DFT results

bare a-HfO2, tricarbonyl(trimethylenemethane)ruthenium adsorbed on a full inhibitor layer of aniline (bound by aniline → C6H6N* + H*; 1.7 per nm²), less one molecule per cell,, slab cell with a surface area of 1.19 nm²
functional: r2SCAN+rVV10
remark: not checked against measurements; one patch of a glass that a learned potential made; the reference layer relaxed to a lower form
molecular adsorption energy (negative if bound): -1.12 eV